Computed values

1. VCo2NiSi2 (Pmc21, orthorhombic), +2.4% (001) biaxial strain: GGA-PBEsol electronic density of states near the Fermi level (within about 0.4 eV) 0.975 states/eV per atom, spin polarization P close to the Fermi level 14.68 %, largest atomic spin magnetic moment 0.934 μ_B